{"compound": "pristine Mo(110)", "system": "reaction MoO2Cl2 → MoO2Cl* + Cl* at a full inhibitor layer of N,N-dimethylaniline (bound by PhNMe2 → C8H10N* + ½ H2; 2.0 per nm²), less one molecule per cell,, surface cell area 1.54 nm², p = 10 Pa", "method": "transition-state theory on r²SCAN+rVV10", "remark": "not checked against measurements; a lower path may exist; from a constrained structure, not a true saddle; its electronic state is in doubt; the top may be a constrained point on the way into the layer; with estimated vibrations", "log10 of the prefactor of the reaction from the adsorbed state in s⁻¹ (400 °C)": 13.9, "log10 of the rate constant of the reaction from the adsorbed state in s⁻¹ (400 °C)": -15.6}
{"compound": "bare Ru(0001)", "system": "reaction HfCp(NMe2)3 → C11H22HfN3* + H* (by C-H scission; HfCp(NMe2)3 = (cyclopentadienyl)tris(dimethylamido)hafnium) at a full inhibitor layer of butanoic acid (bound by nPrCOOH → C4H7O2* + ½ H2; 6.3 per nm²), 1.57 nm² cell, gas at 10 Pa", "method": "transition-state theory on r²SCAN+rVV10", "remark": "not checked against measurements; a surface atom is drawn up, over an unknown barrier; from a constrained structure, not a true saddle; with estimated vibrations", "log10 of the prefactor of the reaction from the adsorbed state in s⁻¹ (250 °C)": 8.4, "log10 of the rate constant of the reaction from the adsorbed state in s⁻¹ (250 °C)": -69.0}
{"compound": "pristine Cu(111)", "system": "reaction [C6H13S]* + Ru(EtCp)2 → EtCp* + [C6H13S]Ru(EtCp) (Ru(EtCp)2 = bis(ethylcyclopentadienyl)ruthenium) at a full inhibitor layer of hexanethiol (bound by HexSH → C6H13S* + ½ H2; 6.1 per nm²), less one molecule per cell,, surface cell area 1.48 nm², p = 10 Pa", "method": "transition-state theory on r²SCAN+rVV10", "remark": "not checked against measurements; a lower path may exist; an inhibitor lifts off the surface, over an unknown barrier; from a constrained structure, not a true saddle; with estimated vibrations", "log10 of the prefactor of the reaction from the adsorbed state in s⁻¹ (250 °C)": 13.9, "log10 of the rate constant of the reaction from the adsorbed state in s⁻¹ (250 °C)": -43.6}
{"compound": "TiN(100) (clean surface)", "system": "reaction [C5H7O2]* + Ru(chd)(CO)3 → [C5H7O2]Ru(chd)(CO)2* + CO (Ru(chd)(CO)3 = tricarbonyl(1,3-cyclohexadiene)ruthenium) at a full inhibitor layer of acetylacetone (enol) (bound by Hacac → C5H7O2* + ½ H2; 3.4 per nm²), surface cell area 1.78 nm², p = 10 Pa", "method": "transition-state theory on r²SCAN+rVV10", "remark": "not checked against measurements; a structure isn't fully relaxed; from a constrained structure, not a true saddle; its electronic state is in doubt; with estimated vibrations", "log10 of the prefactor of the reaction from the adsorbed state in s⁻¹ (250 °C)": 11.3, "log10 of the rate constant of the reaction from the adsorbed state in s⁻¹ (250 °C)": -42.0}
{"compound": "amorphous Si3N4 with 4.3×10¹⁴ cm⁻² NH2 and 4.3×10¹⁴ cm⁻² NH", "system": "reaction Mo(PhEt)2 → Mo(PhEt)* + PhEt (Mo(PhEt)2 = bis(ethylbenzene)molybdenum) at a full inhibitor layer of acetic acid (bound by AcOH + NH2* → C2H3O2* + NH3; 4.3 per nm²), less one molecule per cell,, surface cell area 1.16 nm², p = 10 Pa", "method": "transition-state theory on r²SCAN+rVV10", "remark": "not checked against measurements; from a constrained structure, not a true saddle; its edge-sharing tetrahedra may be unusually reactive; one patch of a glass that a learned potential made; the slab has a lower form; the true top may be higher; with estimated vibrations", "log10 of the prefactor of the reaction from the adsorbed state in s⁻¹ (250 °C)": 11.1, "log10 of the rate constant of the reaction from the adsorbed state in s⁻¹ (250 °C)": -8.3}
{"compound": "methylated amorphous SiO2 (a model of SiOCH), with 2.8 Si-CH3 and 1.4 OH per nm²", "system": "reaction O-H* + Ru(dmbd)(CO)3 → O-Ru(CO)3(dmbd·H)* (Ru(dmbd)(CO)3 = tricarbonyl(2,3-dimethylbutadiene)ruthenium) at a full inhibitor layer of acetic acid (bound by AcOH + OH* → C2H3O2* + H2O; 0.7 per nm²), 1.45 nm² cell, gas at 10 Pa", "method": "transition-state theory on r²SCAN+rVV10", "remark": "not checked against measurements; an unconfirmed saddle; one patch of a glass that a learned potential made; the slab may have a lower form; with estimated vibrations", "log10 of the prefactor of the reaction from the adsorbed state in s⁻¹ (250 °C)": 11.9, "log10 of the rate constant of the reaction from the adsorbed state in s⁻¹ (250 °C)": -10.6}
{"compound": "bare cubic TaN(100), distorted", "system": "reaction BuPO3H2 → O2P(OH)Bu* + H* (by O-H scission, on the surface's metal atoms; BuPO3H2 = butylphosphonic acid), surface cell area 1.54 nm², p = 10 Pa", "method": "transition-state theory on r²SCAN+rVV10", "remark": "this method missed its lab check on sticking probabilities; a structure isn't fully relaxed; the adsorbed molecule has all but reacted; the ideal slab's distortion is peculiar to this cell; with estimated vibrations", "log10 of the prefactor of the reaction from the adsorbed state in s⁻¹ (250 °C)": 13.7, "log10 of the rate constant of the reaction from the adsorbed state in s⁻¹ (250 °C)": 5.4}
{"compound": "amorphous Al2O3 surface bearing 7.2 OH groups per nm²", "system": "reaction PhSH → SPh* + H* (by S-H scission; PhSH = benzenethiol), surface cell area 1.11 nm², p = 10 Pa", "method": "transition-state theory on r²SCAN+rVV10", "remark": "this method missed its lab check on sticking probabilities; one patch of a glass that a learned potential made; the slab has a lower form; with estimated vibrations", "log10 of the prefactor of the reaction from the adsorbed state in s⁻¹ (250 °C)": 11.2, "log10 of the rate constant of the reaction from the adsorbed state in s⁻¹ (250 °C)": 4.5}
{"compound": "H-covered Si0.5Ge0.5(100)-(2×1) in which both atoms of every dimer carry one H each", "system": "reaction Ge-H* + Si2H6 → Ge-SiH2(SiH3)* + H2, surface cell area 1.22 nm², p = 10 Pa", "method": "transition-state theory on r²SCAN+rVV10", "remark": "this method missed its lab check on sticking probabilities; one random arrangement of the alloy", "log10 of the prefactor of the reaction from the adsorbed state in s⁻¹ (250 °C)": 12.1, "log10 of the rate constant of the reaction from the adsorbed state in s⁻¹ (250 °C)": -6.9}
{"compound": "pristine Co(0001)", "system": "reaction Hf(NMe2)4 → Hf(NMe2)3* + NMe2* (Hf(NMe2)4 = tetrakis(dimethylamido)hafnium) at a full inhibitor layer of acetic acid (bound by AcOH → C2H3O2* + ½ H2; 6.8 per nm²), surface cell area 1.47 nm², p = 10 Pa", "method": "transition-state theory on r²SCAN+rVV10", "remark": "not checked against measurements; a structure isn't fully relaxed; from a constrained structure, not a true saddle; the inhibitors move aside, over an unknown barrier; with estimated vibrations", "log10 of the prefactor of the reaction from the adsorbed state in s⁻¹ (250 °C)": 9.9, "log10 of the rate constant of the reaction from the adsorbed state in s⁻¹ (250 °C)": -19.3}
{"compound": "pristine W(110)", "system": "reaction Hf(NMe2)4 → C8H23HfN4* + H* (by C-H scission; Hf(NMe2)4 = tetrakis(dimethylamido)hafnium) at a full inhibitor layer of CF3COOH (bound by CF3COOH → C2OF3* + O* + ½ H2; 3.4 per nm²), less one molecule per cell,, surface cell area 1.48 nm², p = 10 Pa", "method": "transition-state theory on r²SCAN+rVV10", "remark": "not checked against measurements; the adsorbed precursor is ionized, so this holds only at about one per cell; with estimated vibrations", "log10 of the prefactor of the reaction from the adsorbed state in s⁻¹ (250 °C)": 8.5, "log10 of the rate constant of the reaction from the adsorbed state in s⁻¹ (250 °C)": 9.0}
{"compound": "clean TiSi2(001) with the C54 structure", "system": "reaction MoCl5 → MoCl4* + Cl* at a full inhibitor layer of trimethoxy(propyl)silane (bound by Si(nPr)(OMe)3 → SiC5H13O2* + CH3O*; 1.3 per nm²), surface cell area 1.57 nm², p = 10 Pa", "method": "transition-state theory on r²SCAN+rVV10", "remark": "not checked against measurements; an unconfirmed saddle; other bonds change too; the inhibitors move aside, over an unknown barrier; the slab has a lower form; with estimated vibrations", "log10 of the prefactor of the reaction from the adsorbed state in s⁻¹ (400 °C)": 13.2, "log10 of the rate constant of the reaction from the adsorbed state in s⁻¹ (400 °C)": 12.7}
{"compound": "hydroxylated monoclinic ZrO2(-111), with 4.5 bridging OH per nm²", "system": "reaction MoCl5 → MoCl4* + Cl* at a full inhibitor layer of butylphosphonic acid (bound by BuPO3H2 + OH* → PC4H10O3* + H2O; 4.5 per nm²), 1.33 nm² cell, gas at 10 Pa", "method": "transition-state theory on r²SCAN+rVV10", "remark": "not checked against measurements; from a constrained structure, not a true saddle; the reference layer relaxed to a lower form; with estimated vibrations", "log10 of the prefactor of the reaction from the adsorbed state in s⁻¹ (400 °C)": 12.4}
{"compound": "Cu2O(100) slab with 5.6 bridge-bonded OH per nm² (native Cu oxide model)", "system": "reaction aniline → NHPh* + H* (by N-H scission), surface cell area 1.43 nm², p = 10 Pa", "method": "transition-state theory on r²SCAN+rVV10", "remark": "this method missed its lab check on sticking probabilities; with estimated vibrations", "log10 of the prefactor of the reaction from the adsorbed state in s⁻¹ (250 °C)": 12.3, "log10 of the rate constant of the reaction from the adsorbed state in s⁻¹ (250 °C)": 6.2}
{"compound": "amorphous Ta2O5 surface bearing 4.7 OH groups per nm²", "system": "reaction O-H* + MoCl5 → O-MoCl4* + HCl at a full inhibitor layer of butylphosphonic acid (bound by BuPO3H2 + OH* → PC4H10O3* + H2O; 4.7 per nm²), less one molecule per cell,, surface cell area 1.27 nm², p = 10 Pa", "method": "transition-state theory on r²SCAN+rVV10", "remark": "not checked against measurements; from a constrained structure, not a true saddle; one patch of a glass that a learned potential made; the reference layer relaxed to a lower form; the slab has a lower form; with estimated vibrations", "log10 of the prefactor of the reaction from the adsorbed state in s⁻¹ (400 °C)": 12.7, "log10 of the rate constant of the reaction from the adsorbed state in s⁻¹ (400 °C)": -5.5}
{"compound": "bare WC(0001), ending in W", "system": "reaction SiMe3(NMe2) → SiMe3* + NMe2* (SiMe3(NMe2) = (dimethylamino)trimethylsilane), surface cell area 0.88 nm², p = 10 Pa", "method": "transition-state theory on r²SCAN+rVV10", "remark": "this method missed its lab check on sticking probabilities; a higher saddle may lie on the way; a lower, reacted state exists; an unconfirmed saddle; with estimated vibrations", "log10 of the prefactor of the reaction from the adsorbed state in s⁻¹ (250 °C)": 10.6, "log10 of the rate constant of the reaction from the adsorbed state in s⁻¹ (250 °C)": 5.5}